Calculated properties

CaFeSi (P4/nmm) was studied in DFT-r2SCAN, where its magnetization M equals 0.00 μB/atom.
U3B16 (Amm2) was studied in DFT-PBE, where its theoretical energy gap equals 0.00 eV.
KNaSiF6 (F-43m) was studied in DD-r2SCANH, where its energy by which the lowest direct gap exceeds the band gap with the DD-r2SCANH functional equals 0.00 eV.
Ti4P3 (I-43d) was studied in DFT-r2SCAN, where its theoretical energy gap equals 0.00 eV.
TlHgF3 (Pnma) (no spin) was studied in r2SCAN+rVV10, where its volumetric mass density equals 8.76 g/cm³ and its E_coh equals 2.90 eV/atom.
Within DFT-r2SCAN, ordered Ba2Cd0.5Zn0.5P2 (P2_1) is found to have an ion-clamped dielectric constant (r²SCAN) of 9.11.
Within DFT-r2SCAN, CsTlHfO3 (I4mm) is found to have an enthalpy of formation of -2.46 eV/atom.
Within DFT-r2SCAN, GdRuAl4Ge2 (R-3m) (remark: the magnetic order is undecided) is found to have a maximum atomic magnetic moment μ_max of 7.05 Bohr magnetons, a magnetisation μ_0M of 0.00 T, an absolute value of the spin polarization at E_F of 0.0 % and an E(lowest non-FM order) − E(FM) of -2 meV per magnetic atom.
Within DFT-r2SCAN, Ta5Zn18 (P4/mmm) is found to have a volumetric mass density of 10.14 g/cm³, an energy relative to competing phases of 22 meV per atom, an E_coh of 2.96 eV/atom and a total DOS at the Fermi energy of 0.24 per eV per atom.
Zr2Bi (Pmmn) was studied in DFT-PBE, where its magnetization M equals 0.00 μB/atom.
RbSi3As3 (Cmc2_1) (spin-unpolarized) was studied in DFT-r2SCAN, where its elastic shear modulus equals 19 GPa and its elastic modulus (E) equals 47 GPa.
ScNiAl (P4_122) was studied in DFT-r2SCAN, where its enthalpy of formation equals -0.62 eV/atom.